Computed values

## quartz (silicon(IV) oxide) [No. 154], neutral Li interstitial defect, 27-site supercell, μ_O at the O-rich limit
TPSS results
remark: doubtful: it includes the strain energy of another functional's geometry
E_f: 1.75 eV

## Ge5Si7 [Cm], neutral Ge vacancy (site 2 of 5), 36-atom cell, Ge-rich
LDA results
remark: doubtful: it includes the strain energy of another functional's geometry
E_f: 3.99 eV

## Ti4CN3 [No. 65], neutral C antisite on the N site (site 1 of 2), 32-atom cell, chemical potentials of the pure elements
PBEsol results
E_f: 2.01 eV

## TiOsP (titanium osmium phosphide) [No. 157], neutral Ti vacancy defect, 27-atom cell, chemical potentials of the pure elements
PBE results
remark: doubtful: it includes the strain energy of another functional's geometry
E_f: 1.91 eV